{"formula": "Cl at the S site of monolayer SnS in its puckered, phosphorene-type phase (free-standing)", "xc": "r2SCAN+rVV10", "ground-state charge for electron chemical potential at midgap [e]": 1}
{"formula": "substrate-free 1L 2H-MoSe₂ with one Bi adatom", "xc": "HSE", "ground-state charge for electron chemical potential at midgap [e]": 0.00, "most positive stable charge state [e]": 1, "most negative stable charge state [e]": 0.00}
{"formula": "2% biaxially compressed free-standing ML 2H-MoS₂ containing one Re_Mo defect", "xc": "dielectric-dependent range-separated hybrid r2SCAN", "ground-state charge for electron chemical potential at midgap [e]": 1, "most positive stable charge state [e]": 1, "most negative stable charge state [e]": -1}
{"formula": "free-standing hexagonal BN monolayer with one N atom replaced by Sb", "xc": "HSE", "ground-state charge for electron chemical potential at midgap [e]": 0.00, "most positive stable charge state [e]": 0.00, "most negative stable charge state [e]": -1}